First-principles data

At the r2SCAN+U level, Zn2Ni3O8 (R-3m, rhombohedral) shows a modulus of rigidity of 55 GPa and a modulus of elasticity of 147 GPa. At the r2SCAN meta-GGA level, HgZr4N3 (R3m, rhombohedral) shows a modulus of rigidity of 102 GPa and a modulus of elasticity of 258 GPa. At the r2SCAN meta-GGA level, NaTa12Nb4W5TeSe (P4/nmm, tetragonal) shows a modulus of rigidity of 46 GPa and a modulus of elasticity of 123 GPa. At the r2SCAN meta-GGA level, CsSc4As2Te3 (P-6m2, hexagonal) shows a modulus of rigidity of 34 GPa and a modulus of elasticity of 85 GPa. At the r2SCAN+rVV10 level, Ca2CdO3 (Fddd) shows a modulus of rigidity of 70 GPa and a modulus of elasticity of 177 GPa. At the r2SCAN+U level, CaFeSnSb2(PO4)6 (R3, rhombohedral) shows a modulus of rigidity of 45 GPa and a modulus of elasticity of 111 GPa. At the r2SCAN meta-GGA level, ScTi3C4 (R-3m) shows a modulus of rigidity of 155 GPa and a modulus of elasticity of 379 GPa. According to r2SCAN meta-GGA, Ca2Mg2As2Se (R-3m, rhombohedral) has a modulus of rigidity of 38 GPa and a modulus of elasticity of 93 GPa. At the r2SCAN meta-GGA level, Sc2HfN3 (Immm) shows a modulus of rigidity of 184 GPa and a modulus of elasticity of 439 GPa. According to r2SCAN meta-GGA, Sn4SbTe2 (R-3m, rhombohedral) has a modulus of rigidity of 24 GPa and a modulus of elasticity of 60 GPa. At the r2SCAN meta-GGA level, LaYSiPoO4 (Pbcm, orthorhombic) shows a modulus of rigidity of 48 GPa and a modulus of elasticity of 125 GPa. At the r2SCAN+rVV10 level, KMg2BiTe (Pnma) shows a modulus of rigidity of 15 GPa and a modulus of elasticity of 37 GPa.